Calculated properties

rock-salt Ga0.75Sc0.25N doped with 8.33 at.% B (cation basis), cell and ions relaxed to zero stress, single Ga32Sc12B4N48 SQS cell; DFT-LDA (remark: the same calculation in r2SCAN+rVV10 missed its lab check); energy relative to the wurtzite phase: 404.9 meV per formula unit